compound; space group; case; functional; remark; result
CaCO(100); No. 107; 7.2 Å thick layer; PBE+D3; -; electronic density of states near the Fermi level (within about 0.2 eV) 0.401 states/eV per atom
C11b WSi2(101); -; 14.8 Å thick layer; GGA-PBE; -; electronic density of states near the Fermi level (within about 0.2 eV) 0.362 states/eV per atom
bcc In; -; -; PBE+D3; -; "electronic density of states near the Fermi level (within about 0.2 eV) 0.469 states/eV per atom; Fermi velocity averaged over the Fermi surface 14.71 10⁵ m/s"
SnNiCu2(001); No. 63; 8.6 Å thick layer; GGA-PBE; -; electronic density of states near the Fermi level (within about 0.2 eV) 0.500 states/eV per atom
TiC; -; (001) film, about 9 Å thick, with Zr for the outermost Ti; WC; -; electronic density of states near the Fermi level (within about 0.2 eV) 0.210 states/eV per atom
MoWC(11-20); No. 156; 4.5 Å thick layer; vdW-DF; -; electronic density of states near the Fermi level (within about 0.2 eV) 0.892 states/eV per atom
211 MAX phase AlZr2C(11-20); -; 8.2 Å thick layer; DFT-LDA; -; electronic density of states near the Fermi level (within about 0.2 eV) 0.745 states/eV per atom
MoHfN2(11-20); No. 187; 5.4 Å thick layer; GGA-PBEsol; -; electronic density of states near the Fermi level (within about 0.2 eV) 0.237 states/eV per atom
orthorhombic PdGe(001); -; 6.2 Å thick layer; r2SCAN+D3(BJ)-ATM; -; electronic density of states near the Fermi level (within about 0.2 eV) 0.487 states/eV per atom
In4GaAs2Bi3(100); No. 119; 9.2 Å thick layer; GGA-PBE; doubtful; electronic density of states near the Fermi level (within about 0.2 eV) 0.076 states/eV per atom
CrTi3CN3(010); No. 8; 4.5 Å thick layer; r2SCAN meta-GGA; -; "electronic density of states near the Fermi level (within about 0.2 eV) 0.434 states/eV per atom; DOS spin polarization near EF 20.20 %; max. atomic spin moment ms 1.905 Bohr magnetons"
W(110); -; 11.2 Å thick layer; LDA+SOC; -; electronic density of states near the Fermi level (within about 0.2 eV) 0.659 states/eV per atom
Fe2CaPAs; No. 107; -; GGA-PBEsol; -; electronic density of states near the Fermi level (within about 0.2 eV) 0.450 states/eV per atom
TiHf2C3; No. 164; -; GGA-PBEsol; -; "electronic density of states near the Fermi level (within about 0.2 eV) 0.147 states/eV per atom; G_VRH 185.0 GPa; aggregate Young's modulus Y (VRH) 447.0 GPa; stiffness matrix element C11 496.2 GPa; stiffness matrix element C12 128.7 GPa; stiffness matrix element C13 143.1 GPa"
Al2CoRu; No. 225; -; DFT-LDA; -; "electronic density of states near the Fermi level (within about 0.2 eV) 0.582 states/eV per atom; Fermi velocity averaged over the Fermi surface 4.416 10⁵ m/s"
hcp Ag; -; -; rev-vdW-DF2; -; electronic density of states near the Fermi level (within about 0.2 eV) 0.294 states/eV per atom